When a nearest-neighbor Cr_i–In_Si pair in diamond cubic elemental silicon in Fd-3m, #227 (charge +1, spin 2, about Cs symmetry, nucleus: Si with 4 Si at 2.32 to 2.42 Å and 1 Cr at 2.52 Å, 2.52 Å from the atom with the most spin, mean of 2 alike) is calculated with r2SCAN on HSE06 geometries (remark: the isotropic part lacks core polarization), the isotropic HFCC of ²⁹Si is 7.34 MHz and the anisotropic HF interaction constant b for ²⁹Si (defined by A∥ = a + 2b) is 1.15 MHz. We ran DD-PBE0 on HSE06 geometries on a pair made of a vanadium-on-Si substitution and a Si-on-C antisite in 4H-carborundum (4H polytype, charge +2, spin 1/2, on the hexagonal site of C and the hexagonal site of Si, about Cs symmetry, nucleus: Si with 4 C at 1.82 to 1.95 Å and 1 V at 2.42 Å, 2.42 Å from the atom with the most spin, mean of 2 alike) (remark: the isotropic part lacks core polarization) and found that its isotropic HFCC of ²⁹Si is 3.29 MHz and its anisotropic HF interaction constant b for ²⁹Si (defined by A∥ = a + 2b) is -1.29 MHz. We ran PBEsol on HSE06 geometries on a nearest-neighbor P_Si–Mg_Si pair in β-trisilicon tetranitride (charge 0, spin 1/2, about C1 symmetry, nucleus: Si with 4 N at 1.72 to 1.74 Å, 1.74 Å from the atom with the most spin, mean of 2 alike) (remark: the isotropic part lacks core polarization) and found that its isotropic HFCC of ²⁹Si is 19.5 MHz and its anisotropic HF interaction constant b for ²⁹Si (defined by A∥ = a + 2b) is 0.36 MHz. When a nearest-neighbor K_i–C_Si pair in quartz (silicon(IV) oxide) in P3221, #154 (charge 0, spin 1/2, about C1 symmetry, nucleus: Si with 4 O at 1.60 to 1.64 Å, 2.67 Å from the atom with the most spin) is calculated with HSE06 (remark: the isotropic part lacks core polarization), the isotropic HFCC of ²⁹Si is -13.9 MHz and the anisotropic HF interaction constant b for ²⁹Si (defined by A∥ = a + 2b) is -1.86 MHz.